Calculated properties

Cu3Mo2O9 in Pnma / DFT (r2SCAN) / VB1–VB2 splitting in the spin channel of the VBM: 0.00 eV
Ga2MnBr4Cl4 in C2/m / r2SCAN+U+rVV10 / VB1–VB2 splitting in the spin channel of the VBM: 0.06 eV
CrYPoO6 in P-31c / DFT (r2SCAN) / VB1–VB2 splitting in the spin channel of the VBM: 0.00 eV
NaCoCrF6 in P-31c / r2SCAN+U / VB1–VB2 splitting in the spin channel of the VBM: 0.00 eV / absolute energy difference between the majority- and minority-spin VBMs: 0.10 eV